Computed values

formula & space group & functional & mean distance from the Ru site to its 10 nearest neighbours [Å] \\
\hline
Y$_2$Ru$_2$Ga$_3$ & C2/m, #12 & r2SCAN & 2.787 \\